r²SCAN gives YBO2Se (Cmc21) a net magnetic moment μ of 0.00 μ_B/atom.

r2SCAN+rVV10 gives Co5S4Br2 (Pm) a net magnetic moment μ of 0.25 μ_B/atom.

r2SCAN+U gives SrCo2OsO6 (P-31c) (remark: the magnetic order is undecided) a net magnetic moment μ of 0.40 μ_B/atom.

r²SCAN predicts that Nb2Se3 (P21/m) has a net magnetic moment μ of 0.00 μ_B/atom.

GGA-PBE gives Co2TaSn (I4/mmm) a net magnetic moment μ of 0.36 μ_B/atom.

HSE predicts that LiSrSF (P4/nmm) has a net magnetic moment μ of 0.00 μ_B/atom.

r2SCAN+rVV10 gives Na2Ga2SnS6 (Fdd2) a net magnetic moment μ of 0.00 μ_B/atom.

r2SCAN+U predicts that CaFe2O4 (Pna21) has a net magnetic moment μ of 0.00 μ_B/atom.

optB86b-vdW predicts that Ge5Sb2Te5 (Cm) has a net magnetic moment μ of 0.00 μ_B/atom.

r²SCAN gives HgSbI (Imma) a net magnetic moment μ of 0.00 μ_B/atom.

r2SCAN+rVV10 gives YO(OH) (Pca21) a net magnetic moment μ of 0.00 μ_B/atom.

r²SCAN gives ZrTa2B6 (P63/mmc) a net magnetic moment μ of 0.00 μ_B/atom.

HSE gives Ba4AsF11 (I4) a net magnetic moment μ of 0.00 μ_B/atom.

GGA-PBE predicts that CePt2 (Fd-3m) has a net magnetic moment μ of 0.27 μ_B/atom.

r²SCAN gives TmPt2Sn (P63/mmc) (remark: 4f moments left out) a net magnetic moment μ of 0.00 μ_B/atom.

r²SCAN predicts that Y3Mg3NiSi2 (P-62m) has a net magnetic moment μ of 0.00 μ_B/atom.

r2SCAN+rVV10 gives ZnGa2GeN4 (I-4) a net magnetic moment μ of 0.00 μ_B/atom.

r²SCAN predicts that CoCr3S6 (R3) has a net magnetic moment μ of 0.90 μ_B/atom.

GGA-PBE gives Be2TiN2 (P63/mmc) a net magnetic moment μ of 0.00 μ_B/atom.

r2SCAN+rVV10 gives PbBiO2Cl (Cmmm) a net magnetic moment μ of 0.00 μ_B/atom.

r²SCAN gives KMn2CuAs2 (I41md) a net magnetic moment μ of 0.00 μ_B/atom.

GGA-PBE predicts that CsHIF7 (Amm2) has a net magnetic moment μ of 0.00 μ_B/atom.

r²SCAN gives La2Al3I12Cl3 (R3) a net magnetic moment μ of 0.00 μ_B/atom.

r2SCAN+rVV10 gives Cu2MnTe2 (C2/c) a net magnetic moment μ of 0.00 μ_B/atom.

r²SCAN predicts that RhIrTe4 (P-3m1) has a net magnetic moment μ of 0.00 μ_B/atom.

GGA-PBE predicts that Cs2SnCl6 (P-3m1) has a net magnetic moment μ of 0.00 μ_B/atom.

r2SCAN+rVV10 gives cubic RbMnF3 a net magnetic moment μ of 0.00 μ_B/atom.

GGA-PBE predicts that PbGeS3 (P21/c) has a net magnetic moment μ of 0.00 μ_B/atom.

r²SCAN predicts that PdSn3 (Cmce) has a net magnetic moment μ of 0.00 μ_B/atom.

r²SCAN gives LiThGe (I4/mmm) a net magnetic moment μ of 0.14 μ_B/atom.

r2SCAN+U predicts that CsFeF4 (P4/nmm) has a net magnetic moment μ of 0.00 μ_B/atom.

r²SCAN predicts that RbPdAuCl4 (P21/m) has a net magnetic moment μ of 0.00 μ_B/atom.